With HSE06, we obtain for the Pt_{Si}–C_{i} pair in Si-I (charge +1, spin 1/2, about Cs symmetry, nucleus: Si with 4 Si at 2.34 to 2.36 Å, 3.19 Å from the atom with the most spin, mean of 2 alike) (remark: the isotropic part lacks core polarization) an isotropic part of the ²⁹Si hyperfine tensor of -36.3 MHz and an anisotropic part b of the silicon-29 hyperfine interaction (where A∥ = a + 2b) of -4.43 MHz.